gas-phase dissociation Hf(NH2)3(NMe2)⁺ → Hf(NH2)3 + NMe2⁺ by ωB97M-V//ωB97X-D3(BJ) (remark: not checked against measurements; a ground state's spin is unsure; the ion is taken intact, though it has a lower isomer) => ΔE$_{diss}$(0 K) 5.68 eV
the gas-phase dissociation EtPO3H2⁺ → PO(OH)2⁺ + C2H5, parent molecule: ethylphosphonic acid by ωB97M-V//ωB97X-D3(BJ) (remark: not checked against measurements) => ΔE$_{diss}$(0 K) 1.89 eV
gas-phase dissociation ScCl2(SMe)⁻ → ScCl2 + SMe⁻ by ωB97M-V//ωB97X-D3(BJ) (remark: not checked against measurements; unsure, as CCSD(T) disagrees) => ΔE$_{diss}$(0 K) 3.46 eV
gas-phase dissociation AlMe3(PMe3)⁺ → AlMe3 + PMe3⁺ by ωB97M-V//ωB97X-D3(BJ) (remark: not checked against measurements) => ΔE$_{diss}$(0 K) 0.93 eV
gas-phase reaction RhI$_3$⁻ → RhI$_2$ + I⁻ by ωB97M-V//ωB97X-D3(BJ) (remark: not checked against measurements; the double hybrid and the other functionals disagree; a ground state's spin is unsure) => ΔE$_{diss}$(0 K) 2.41 eV
gas-phase dissociation Mo(NtBu)(NH2)⁺ → Mo(NtBu)⁺ + NH2 by ωB97M-V//ωB97X-D3(BJ) (remark: not checked against measurements) => ΔE$_{diss}$(0 K) 3.38 eV
gas-phase dissociation IrCp(NCMe)⁻ → Ir(NCMe) + Cp⁻, NCMe: acetonitrile by ωB97M-V//ωB97X-D3(BJ) (remark: not checked against measurements) => ΔE$_{diss}$(0 K) 2.35 eV
Cl loss from SiHFCl⁺ to give SiHF⁺ in the gas phase by ωB97M-V//ωB97X-D3(BJ) (remark: not checked against measurements) => ΔE$_{diss}$(0 K) 4.79 eV
gas-phase dissociation InMePh⁻ → InPh⁻ + CH3 by ωB97M-V//ωB97X-D3(BJ) (remark: not checked against measurements) => ΔE$_{diss}$(0 K) 2.25 eV
gas-phase dissociation tBu⁺ → Me2C=CH2⁺ + H, parent molecule: tert-butyl radical by ωB97M-V//ωB97X-D3(BJ) (remark: not checked against measurements) => ΔE$_{diss}$(0 K) 3.82 eV
gas-phase dissociation SiMe(CF3)⁻ → Si(CF3)⁻ + CH3 by ωB97M-V//ωB97X-D3(BJ) (remark: not checked against measurements) => ΔE$_{diss}$(0 K) 2.86 eV
gas-phase dissociation Me2SO2⁻ (in loosely held pieces) → CH3SO2⁻ + CH3, parent molecule: dimethyl sulfone by ωB97M-V//ωB97X-D3(BJ) (remark: not checked against measurements; the ion is at best metastable; a dipole-bound anion wouldn't show in this basis) => ΔE$_{diss}$(0 K) 0.14 eV
gas-phase reaction IrFCl$_3$⁻ → IrFCl$_2$ + Cl⁻ by ωB97M-V//ωB97X-D3(BJ) (remark: not checked against measurements) => ΔE$_{diss}$(0 K) 3.37 eV
gas-phase dissociation AlMe3(CO)⁺ → AlMe3 + CO⁺ by ωB97M-V//ωB97X-D3(BJ) (remark: not checked against measurements) => ΔE$_{diss}$(0 K) 5.89 eV
dissociation of CCl$_2$I⁻ into CCl$_2$⁻ and I in the gas phase by ωB97M-V//ωB97X-D3(BJ) (remark: not checked against measurements) => ΔE$_{diss}$(0 K) 2.13 eV
gas-phase dissociation Si(NEtMe)(OMe)2⁺ → Si(OMe)2 + NEtMe⁺ (rearranged) by ωB97M-V//ωB97X-D3(BJ) (remark: not checked against measurements) => ΔE$_{diss}$(0 K) 1.48 eV
gas-phase dissociation Zn(OSiMe3)2⁻ → Zn(OSiMe3)⁻ + OSiMe3 by ωB97M-V//ωB97X-D3(BJ) (remark: not checked against measurements) => ΔE$_{diss}$(0 K) 3.20 eV
gas-phase reaction VOCl⁻ → VO + Cl⁻ by ωB97M-V//ωB97X-D3(BJ) (remark: not checked against measurements) => ΔE$_{diss}$(0 K) 2.64 eV
Cl loss from SiH$_2$Cl⁺ to give SiH$_2$⁺ in the gas phase by ωB97M-V//ωB97X-D3(BJ) (remark: not checked against measurements) => ΔE$_{diss}$(0 K) 4.90 eV
the gas-phase dissociation ZnCp2⁺ → ZnCp⁺ + Cp by ωB97M-V//ωB97X-D3(BJ) (remark: not checked against measurements) => ΔE$_{diss}$(0 K) 2.50 eV
gas-phase bond cleavage in CF$_3$CN⁺ yielding neutral N and a rearranged isomer of CF$_3$C⁺, parent molecule: trifluoroacetonitrile by ωB97M-V//ωB97X-D3(BJ) (remark: not checked against measurements) => ΔE$_{diss}$(0 K) 4.05 eV
gas-phase dissociation As2H4⁺ → AsH2⁺ + AsH2, parent molecule: diarsane by ωB97M-V//ωB97X-D3(BJ) (remark: not checked against measurements) => ΔE$_{diss}$(0 K) 2.53 eV
gas-phase reaction GeCl$_3$(OSiH$_3$)⁻ → GeCl$_2$(OSiH$_3$) + Cl⁻ by ωB97M-V//ωB97X-D3(BJ) (remark: not checked against measurements) => ΔE$_{diss}$(0 K) 2.09 eV
bond cleavage in isolated AlCl2(NCO)⁻ giving AlCl2 + NCO⁻ by ωB97M-V//ωB97X-D3(BJ) (remark: not checked against measurements) => ΔE$_{diss}$(0 K) 2.99 eV
gas-phase fragmentation of the HfCl$_3$(NiPr$_2$)⁻ anion to HfCl$_3$⁻ and neutral NiPr$_2$ by ωB97M-V//ωB97X-D3(BJ) (remark: not checked against measurements) => ΔE$_{diss}$(0 K) 3.60 eV
the gas-phase dissociation HfCl3I⁺ → HfCl3⁺ + I by ωB97M-V//ωB97X-D3(BJ) (remark: not checked against measurements) => ΔE$_{diss}$(0 K) 1.53 eV
gas-phase dissociation EtCOOH⁺ → CH2C(O)OH⁺ (rearranged) + CH3, parent molecule: propionic acid by ωB97M-V//ωB97X-D3(BJ) (remark: not checked against measurements) => ΔE$_{diss}$(0 K) 1.59 eV
gas-phase dissociation Rh(acac)(C2H4)⁺ → Rh(C2H4)⁺ + acac, acac: acetylacetonato by ωB97M-V//ωB97X-D3(BJ) (remark: not checked against measurements) => ΔE$_{diss}$(0 K) 3.38 eV
gas-phase dissociation nBuSH⁻ (in loosely held pieces) → nPr⁻ + CH2SH, parent molecule: 1-butanethiol by ωB97M-V//ωB97X-D3(BJ) (remark: not checked against measurements; the ion is at best metastable) => ΔE$_{diss}$(0 K) 2.95 eV
the gas-phase dissociation AgCl(NH3)⁻ (in loosely held pieces) → Ag(NH3) + Cl⁻ by ωB97M-V//ωB97X-D3(BJ) (remark: not checked against measurements) => ΔE$_{diss}$(0 K) 1.17 eV
gas-phase dissociation Htriaz⁻ → (CH3)2CHNHNNC(CH3)2⁻ + H, parent molecule: 1,3-diisopropyltriazene by ωB97M-V//ωB97X-D3(BJ) (remark: not checked against measurements; more diffuse functions might bind the anion more; the ion is at best metastable) => ΔE$_{diss}$(0 K) 2.08 eV
the gas-phase dissociation SiF3(StBu)⁺ → SiF3 + StBu⁺ (rearranged) by ωB97M-V//ωB97X-D3(BJ) (remark: not checked against measurements) => ΔE$_{diss}$(0 K) 1.05 eV